RbLiS (P4/nmm, #129) | r2SCAN meta-GGA | p-type conductivity at p = 10¹⁹ cm⁻³ and 300 K (AMSET): 9 S/cm